Relaxed structures from a DFT study of the aqueous cleavage of the Si-Ge bond of SiH3-GeH3 (a cluster model of SiGe) by water (helped by H3PO4); 3 further explicit waters

They can include metastable forms and fragments. Learned potentials proposed many of the starting structures.

The reactants' complex (1 Ge, 17 H, 8 O, 1 P and 1 Si atoms, singlet), relaxed in B3LYP-D4 in a continuum of water:
28
pbc="F F F"
Si -2.875 0.438 -0.062
Ge -1.714 1.236 -1.991
O -0.413 -2.158 -1.719
O 0.166 0.406 1.451
P 1.142 -0.805 1.191
O 2.549 -0.442 1.78
O 1.384 -0.903 -0.356
O 0.593 -2.031 1.823
O 0.909 2.743 0.436
O -1.127 -3.635 0.44
O 3.477 1.817 0.926
H -2.437 -0.923 0.327
H -4.327 0.384 -0.381
H -2.695 1.363 1.085
H -0.184 1.177 -1.838
H -2.109 2.705 -2.26
H -2.105 0.411 -3.234
H 0.002 -2.704 -2.404
H -0.739 -2.796 -1.031
H 0.422 1.289 1.05
H 2.956 0.441 1.468
H 0.662 -1.37 -0.913
H 0.568 3.523 0.903
H 0.633 2.851 -0.489
H -0.507 -3.111 1.005
H -0.781 -4.54 0.455
H 3.916 2.345 1.611
H 2.636 2.291 0.726

The products' complex (1 Ge, 17 H, 8 O, 1 P and 1 Si atoms, singlet), relaxed in B3LYP-D4 in a continuum of water:
28
pbc="F F F"
Si -2.06 -2.277 -1.065
Ge -1.097 -0.266 2.756
O -1.686 1.663 -0.514
O 3.13 1.236 0.033
P 1.762 1.047 -0.694
O 1.916 1.113 -2.172
O 0.82 2.158 -0.1
O 1.222 -0.347 -0.181
O 3.035 1.094 2.62
O -1.117 -0.928 -1.329
O -0.012 -0.22 -3.578
H -3.031 -1.934 -0.004
H -1.216 -3.412 -0.621
H -2.764 -2.639 -2.318
H -0.61 -1.491 1.967
H -2.404 0.259 2.138
H -1.353 -0.667 4.221
H -2.168 1.641 0.328
H -0.18 2.008 -0.248
H 3.104 1.179 1.049
H 0.329 -0.611 -0.546
H -0.033 0.844 2.712
H 3.54 0.336 2.956
H 2.114 0.912 2.874
H -0.758 -0.734 -2.257
H -1.617 0.719 -0.791
H 0.746 0.262 -3.16
H 0.388 -0.949 -4.077

An intermediate (1 Ge, 17 H, 8 O, 1 P and 1 Si atoms, singlet), relaxed in B3LYP-D4 in a continuum of water:
28
pbc="F F F"
Si 1.588 -3.248 0.23
Ge 2.302 0.595 -1.48
O -1.182 0.821 -2.278
O -1.12 1.175 3.752
P -0.838 0.696 2.273
O 0.304 -0.369 2.442
O -0.232 1.959 1.608
O -2.046 0.159 1.574
O -1.331 2.898 -0.461
O 0.886 -1.726 0.218
O -1.546 -1.092 -0.579
H 0.659 -4.125 0.975
H 1.762 -3.735 -1.158
H 2.905 -3.194 0.908
H 2.434 2.084 -0.935
H 1.434 0.996 -2.773
H 3.689 0.571 -2.26
H -0.237 0.844 -2.55
H -1.701 0.83 -3.099
H -1.457 0.49 4.356
H 0.528 -0.899 1.619
H -0.715 2.337 0.765
H -1.353 2.195 -1.154
H -2.258 3.139 -0.305
H -0.625 -1.438 -0.356
H 1.405 -0.991 -0.31
H -1.424 -0.381 -1.3
H -1.833 -0.591 0.278
